| Crystal | Functional | Remark | Result |
|---|---|---|---|
| I41/amd Mo2N(001) on top of R-3m Ba3Nb2O8(0001) | r²SCAN+rVV10 | this method failed a lab check: work of separation | ideal work of separation 0.863 J/m^2 |
| Fd-3m Si(111) on top of P63/mmc Al5C3N(0001) | r²SCAN+rVV10 | - | shortest nearest-neighbor distance across the interface 1.97 Å |